DFT (r2SCAN) gives the Al<sub>Pt</sub> defect in half-Heusler YbPtBi (1 in 16) (remark: doubtful) an energy of substitution of 1.5 eV. DFT (LDA) predicts that the (311) surface of ThS2 (space group Fm-3m) (11.9 Å film) has a calculated smallest valence-to-conduction band gap at the same k-point of 2.107 eV. DFT (PBEsol) predicts that a (101)-oriented surface of Mo4 Si3 V1 (space group I4/mcm) (10.7 Å film) has an average DOS within approximately ±0.2 eV of the Fermi level of 0.847 states/eV per atom. MACE-MPA-0+D3(BJ) (machine-learned potential) predicts that Al4 As4 Se1 Zn1 (space group R3m) has a bulk modulus of 84 GPa. HSE12s predicts that Hf2 O8 Ti1 V1 (space group Pmmm) (remark: doubtful) has a calculated largest gap near E<sub>F</sub> of 3.234 eV. r2SCAN+SOC gives TiTaMo4 (space group Cmmm) an average DOS within approximately ±0.4 eV of the Fermi level of 0.620 states/eV per atom. DFT (PBEsol) predicts that Ni1 Pd1 Sb2 Sr1 (space group P4/nmm) has an average volume per atom of 22 Å³/atom. DFT (r2SCAN) predicts that the (100) surface of ScZrS (space group P4/nmm) (9.0 Å film) has a mean NN distance of 2.541 Å, a film thickness t from the outermost nuclear positions of 7.497 Å and a minimum distance between any two atoms of 2.463 Å.